* cyclo[C(O)CCHCHCHCHCHCH](ads) on Cu(111): rev-vdW-DF2 nearest surface Cu distance from adsorbate O 2.02 Å, nearest surface Cu distance from adsorbate C 2.01 Å, O–C bond length in the adsorbate 1.34 Å, longest C–C bond in the adsorbed species 1.47 Å